Simulation summary

Crystal; Functional; Interface energy [J/m²]
film of HfGe₂ on CdZnTe₂(001); r2SCAN; 0.61
film of CaSi on AlN(0001); r2SCAN; 1.65